Crystal; Case; Theory; Remark; Result
HiPr-amd adsorbed on Al-terminated NiAl(100); HiPr-amd: N,N'-diisopropylacetamidine; r²SCAN+rVV10//rev-vdW-DF2; the same calculation in rev-vdW-DF2 missed its lab check; "energy of adsorption (negative = exothermic) -3.03 eV; formation energy referenced to gas-phase CH4, NH3 and H2 4.58 eV"
MoO2I2 adsorbed on Mo(110) precovered with 10.7 H per nm²; 1.12 nm² cell; RPBE//rev-vdW-DF2; "the same calculation in rev-vdW-DF2 missed its lab check on clean surfaces; it may split as it lands"; "energy of adsorption (negative = exothermic) -2.39 eV; change in adsorbate binding energy from the clean surface (positive = weakened, negative = strengthened) 1.63 eV"